At the r²SCAN on HSE06 geometries level, bismuth at the indium position in bixbyite In$_{2}$O$_{3}$ [#206] (charge +1, spin 1/2, on the In site with 6 O at a mean 2.19 Å, about C2 symmetry, nucleus: In with 6 O at 2.12 to 2.26 Å, 3.42 Å from the atom with the most spin, mean of 2 alike) (remark: the isotropic part lacks core polarization) shows an A$_{iso}$(¹¹⁵In) of -8.75 MHz and an anisotropic ¹¹⁵In hyperfine interaction constant b (A∥ = a + 2b) of 0.18 MHz.